Task: estimate the PBEsol with a finer k-mesh on r2SCAN+rVV10 geometries result for a shorted capacitor of polar (Pca21) Hf0.5Zr0.5O2 (111) between Ir(111) electrodes (6 cation planes thick, ordered alloy, fcc Ir strained to fit the film, abrupt single-domain model, polarization counted from cubic fluorite, with 1/2 O removed and 1/2 N added for each outermost cation at its top interface, polarized away from the top interface) (remark: not checked against measurements; includes any change in the interface's reconstruction).
Answer: energy change from the stoichiometric interface (relative to O2 and N2 at 0 K, uncorrected) 2.41 eV per O replaced

Task: estimate the PBEsol with a finer k-mesh on r2SCAN+rVV10 geometries result for the short-circuited CoSi2/o-Hf0.5Zr0.5O2/CoSi2 heterostructure (polar Pca2_1 phase, Si-terminated electrodes, all layers (001)-oriented) (8 cation planes thick, ordered alloy, fluorite-type CoSi2 strained to fit the film, abrupt single-domain model, polarization counted from cubic fluorite, with 1/2 O removed and 1/2 N added for each outermost cation at its top interface, polarized away from the top interface) (remark: not checked against measurements; the electrode is strained by up to 5.1%; includes any change in the interface's reconstruction).
Answer: energy change from the stoichiometric interface (relative to O2 and N2 at 0 K, uncorrected) 2.96 eV per O replaced

Task: estimate the RPBE on r2SCAN+rVV10 geometries result for an orthorhombic (Pca2_1) HfO2(001) ferroelectric capacitor with Ti-terminated TiN(111) electrodes at zero bias (8 cation planes thick, rock-salt TiN strained to fit the film, abrupt single-domain model, polarization counted from cubic fluorite, with 1/2 O removed and 1/2 N added for each outermost cation at its top interface, polarized toward the top interface) (remark: not checked against measurements; includes any change in the interface's reconstruction).
Answer: energy change from the stoichiometric interface (relative to O2 and N2 at 0 K, uncorrected) 1.91 eV per O replaced

Task: estimate the LDA on r2SCAN+rVV10 geometries result for the W/o-ZrO2/W stack in short circuit ((001)-oriented Pca2_1 film, (110)-oriented metal) (thickness 8 cation planes, bcc W matched in-plane to the film, ideal abrupt single-domain model, P measured from the cubic fluorite reference, per outermost cation at the top interface 1/2 O taken out and 1/2 F put in, P directed at the top interface) (remark: not checked against measurements; includes any change in the interface's reconstruction).
Answer: energy change from the stoichiometric interface (relative to O2 and F2 at 0 K, uncorrected) 0.39 eV per O replaced

Q: What does LDA on r2SCAN+rVV10 geometries give for the Rh(111)/Pca2_1-Hf0.5Zr0.5O2(111)/Rh(111) junction in short circuit (6 cation planes thick, ordered alloy, fcc Rh strained to fit the film, abrupt single-domain model, polarization counted from cubic fluorite, with 1/2 O removed and 1/2 F added for each outermost cation at its top interface, polarized toward the top interface) (remark: not checked against measurements; includes any change in the interface's reconstruction)?
A: The energy change from the stoichiometric interface (relative to O2 and F2 at 0 K, uncorrected) is -0.26 eV per O replaced.